Simulation summary

Q: What does r²SCAN+rVV10 give for BiPbBS4 (P21)?
A: The nearest-neighbour B–S distance is 1.80 Å, the nearest-neighbour Bi–S distance is 2.57 Å and the nearest-neighbour Pb–S distance is 2.79 Å.

Task: estimate the r²SCAN result for WSnCu6S8 (P-4m2).
Answer: nearest-neighbour W–S distance 2.24 Å, nearest-neighbour Cu–S distance 2.27 Å and nearest-neighbour Sn–S distance 2.43 Å

Task: estimate the r²SCAN result for BaPb2TeO6 (P21/c).
Answer: nearest-neighbour Te–O distance 1.93 Å, nearest-neighbour Pb–O distance 2.34 Å and nearest-neighbour Ba–O distance 2.64 Å

Task: estimate the r²SCAN result for AlZnScLa (F-43m).
Answer: nearest-neighbour La–Zn distance 3.11 Å, nearest-neighbour Sc–Al distance 3.11 Å and nearest-neighbour Sc–Zn distance 3.11 Å

Q: What does r²SCAN give for Al7Pd2La3 (R-3m)?
A: The nearest-neighbour Pd–Al distance is 2.58 Å, the minimum Al–Al interatomic distance is 2.76 Å, the nearest-neighbour La–Pd distance is 3.26 Å and the nearest-neighbour La–Al distance is 3.31 Å.

Q: What does r²SCAN+rVV10 give for PdSO4 (Cc)?
A: The nearest-neighbour S–O distance is 1.48 Å and the nearest-neighbour Pd–O distance is 2.01 Å.

Q: What does r²SCAN+U give for Cr2Y2O7 (I41/a)?
A: The nearest-neighbour Cr–O distance is 1.89 Å and the nearest-neighbour Y–O distance is 2.15 Å.

Task: estimate the r²SCAN+rVV10 result for MnSbS3 (Pnma).
Answer: nearest-neighbour Mn–S distance 2.28 Å and nearest-neighbour Sb–S distance 2.50 Å